[GGA-PBEsol] Au (110) (Im-3m), 11.5 Å thin film: E_surf = 1.08 J m-2 [experiment: Au (Fm-3m): mean surface energy 1.39 J/m² (at melting point)]
[WC] rock-salt LiCl (Fm-3m), (110) surface, 5.4 Å film (remark: doubtful: it includes the strain energy of another functional's geometry): E_surf = 0.41 J m-2
[MEAM (force field)] CoCu4 (100) (C2/m), 10.9 Å thin film: E_surf = 1.44 J m-2
[GGA-PBE] AgP2 (001) (P2_1/c), 10.7 Å thin film (remark: doubtful: it includes the strain energy of another functional's geometry): E_surf = 0.97 J m-2
[GGA-PBE] ZrSnSe4 (110) (Imma), 5.4 Å thin film: E_surf = 0.22 J m-2
[r²SCAN] B2 TiRu (Pm-3m), (110) surface, 10.9 Å film (remark: doubtful: it includes the strain energy of another functional's geometry): E_surf = 2.81 J m-2
[MACE-MPA-0 (machine-learned potential)] WP (11-20) (P-6m2), 11.2 Å thin film: E_surf = 2.19 J m-2
[PET-OMat-S (machine-learned potential)] SrSnMoO6 (11-20) (P312), 5.3 Å thin film: E_surf = 0.63 J m-2
[PET-OMat-S (machine-learned potential)] PdBiSb (001) (P-1), 12.6 Å thin film: E_surf = 0.26 J m-2
[MACE-MPA-0 (machine-learned potential)] bcc Fe (110) (Im-3m), 5.9 Å thin film: E_surf = 2.39 J m-2 [experiment: Fe (bcc, Im-3m): mean surface energy 2.1 J/m²]
[AM05] α-Cr (111), 5.7 Å thin film (remark: doubtful: it includes the strain energy of another functional's geometry): E_surf = 4.12 J m-2 [experiment: Cr (bcc, Im-3m): mean surface energy 2.32 J/m² (best value, extrapolated to 0 K)]
[PET-MAD-S 1.6 (machine-learned potential)] MoIr3 (111) (Pm-3m), 6.7 Å thin film: E_surf = 2.75 J m-2
[GGA-PBE] GeZrO4 (Cmmm), (100) surface, 9.9 Å film: E_surf = 0.83 J m-2
[GGA-PBEsol] Ta2S5 (Pmmn), (010) surface, 14.6 Å film: E_surf = 0.58 J m-2
[r²SCAN] Heusler Ru2FeSi (110), 6.3 Å thin film (remark: doubtful: it includes the strain energy of another functional's geometry): E_surf = 2.46 J m-2
[GGA-PBE] theta-Al2O3 (100), 5.7 Å thin film (remark: doubtful: it includes the strain energy of another functional's geometry): E_surf = 0.54 J m-2 [experiment: Al2O3 (phase not stated): mean surface energy 0.905 J/m² (face)]